compound; case; theory; remark; result
bare (0001)-oriented α-Al₂O₃ substrate; reaction CCTBA → CO* + C11H10Co2O5* (dissociative adsorption), 1.37 nm² supercell; HSE06-D3(BJ)//r2SCAN+rVV10; "r2SCAN+rVV10 missed its lab check on barriers; a lower path may exist; a more strongly bound state lies off this path; its electronic state is in doubt"; "barrier height referenced to the adsorbed state 1.73 eV; overall reaction barrier, maximum energy rise from any state to a subsequent state 1.73 eV"
amorphous WO3 with 4.1 OH per nm² (a model of tungsten's native oxide); reaction Ru(dmbd)(CO)3 → Ru(dmbd)(CO)2* + CO (Ru(dmbd)(CO)3 = tricarbonyl(2,3-dimethylbutadiene)ruthenium), 1.46 nm² cell; optB88-vdW//r2SCAN+rVV10; "r2SCAN+rVV10 missed its lab check on barriers; a lower path may exist; one patch of a glass that a learned potential made"; "surface reaction barrier starting from the adsorbed state 1.54 eV; ΔE‡ relative to the separated reactants 0.54 eV"
buckled-dimer p(2×2) phase of the pristine Si(100) surface; etch step PF3(g) → F (on 1 Si) + PF2 (on 1 Si) (PF3 breaking its P-F bond), cell area 1.18 nm²; rev-vdW-DF2//r2SCAN+rVV10; "not checked against measurements; a higher saddle may lie on the way"; "E_act (adsorbed reactants → TS) 0.41 eV; saddle-point energy relative to the separated-reactant asymptote -0.31 eV; reverse activation energy 1.34 eV"
Si₀.₅Ge₀.₅(100)-(2×1) with one H per dimer atom; "etch step (*Si)2GeF2 + HF(g) + H2O(g) → (*Si)GeF3 + *SiH + H2O(g) (HF breaking the Ge-Si back bond, with H2O as the proton's relay; once the site has reacted with 1 HF), initial Ge site coordination: 2 F at 1.74/1.76 Å + 2 Si at 2.39/2.39 Å, A_cell = 1.22 nm²"; r2SCAN+rVV10; "this method missed its lab check on barriers; a lower path may exist; one random arrangement of the alloy"; "E(TS) − E(adsorbed state) 1.83 eV; saddle-point energy relative to the separated reactants 0.79 eV; reverse barrier from the adsorbed products 1.26 eV"